compound, space group, theory, average bond length from Na to its 9 closest atoms [Å]
germylsodium, P2_1/m, r²SCAN, 2.626